DFT results

Crystal; Symmetry; Functional; Remark; Result
Tb2Co2I; P63/mmc; DFT (r2SCAN); metallic, and in good metals electrons carry most of the heat; "bulk over shear modulus 1.94; longitudinal sound speed 3.57 km/s; transverse sound speed 1.97 km/s; mean sound speed 2.20 km/s; Debye temperature 229 K; minimum lattice thermal conductivity 0.51 W/(m K)"
LaAu3; P63/mmc; DFT (r2SCAN); -; "elastic constant (C11) 97.7 GPa; elastic constant (C12) 60.4 GPa; elastic constant (C13) 89.5 GPa; elastic constant (C33) 154 GPa; elastic constant (C44) 36.5 GPa"
Sr5Ga2F16; Ccce; DFT (r2SCAN); -; calculated least direct gap 7.35 eV
AgRuCa2N; No. 123; DFT (r2SCAN); -; "mean Bader charge (Ca) 1.38 e; mean Bader charge (Ru) -0.27 e; mean Bader charge (Ag) -1.03 e; mean Bader charge (N) -1.46 e"